## Cd4ZnSe5 in Cmc21, No. 36, (510) surface
r2SCAN+rVV10 results
ionization potential: 5.9 eV

## MnFe2O4 in Imma, No. 74, (110) surface
r2SCAN+U results
ionization potential: 5.0 eV

## CaAg2GeSe4 in P-42m, (001) surface
r2SCAN results
ionization potential: 5.4 eV

## KScSiO4 in P31c, No. 159, (10-10) surface
r2SCAN results
ionization potential: 5.0 eV

## Zn3MnS4 in P3m1, No. 156, (11-20) surface
r2SCAN results
ionization potential: 6.1 eV

## Ba2H3Br in P-3m1, No. 164, (10-11) surface
r2SCAN results
ionization potential: 4.3 eV

## Cs2TlAgF6 in Fm-3m, No. 225, (110) surface
r2SCAN+rVV10 results
ionization potential: 6.0 eV

## CaCuO2 in P4/mmm, No. 123, (112) surface
r2SCAN results
ionization potential: 4.8 eV

## Sr3(BO3)P in P63/mmc, No. 194, (11-20) surface
r2SCAN results
ionization potential: 3.3 eV

## Rb2Li2SiO4 in P-1, No. 2, (101) surface
r2SCAN results
ionization potential: 3.7 eV

## Li5NbO5 in C2/m, (010) surface
r2SCAN results
ionization potential: 5.7 eV

## BaSrNBr in R-3m, No. 166, (01-18) surface
r2SCAN+rVV10 results
ionization potential: 2.9 eV